We ran HSE06-D3//r2SCAN+rVV10 on TiBr4 adsorbate on a bare m-ZrO2(-111) slab (non-dissociative adsorption, θ = 0.75 nm⁻²) (remark: not checked against measurements) and found that its adsorption energy (negative if bound) is -3.65 eV.

We ran RPA+rSE@PBEsol//r2SCAN+rVV10 on CH4 adsorbed on hydroxylated α-Al2O3(0001) with 15.3 × 10¹⁴ bridging OH per cm² (non-dissociative adsorption, θ = 0.73 nm⁻²) (remark: not checked against measurements) and found that its adsorption energy (negative if bound) is -0.14 eV.

When acetylacetone (enol) adsorbed on α-cristobalite SiO2(101) with 2.4 OSiMe3 and 2.4 OH per nm² (coverage 0.61 per nm², intact) is calculated with RPA@PBEsol//r2SCAN+rVV10 (remark: not checked against measurements; distant slab atoms move, so it may depend on the cell's size; one of several forms of this termination; at best metastable, as a reacted form is lower in r2SCAN+rVV10), the adsorption energy (negative if bound) is -0.55 eV.

We ran ωB97M-V//r2SCAN+rVV10 on (CH3)2AlCl adsorbed on Si(100)-(2×1) with each dimer atom bonded to a single Cl (non-dissociative adsorption, θ = 0.85 nm⁻²) (remark: not checked against measurements; counts from the monomer, though the vapour can be largely dimers; at best metastable, as a reacted form is lower in r2SCAN+rVV10) and found that its adsorption energy (negative if bound) is -0.44 eV.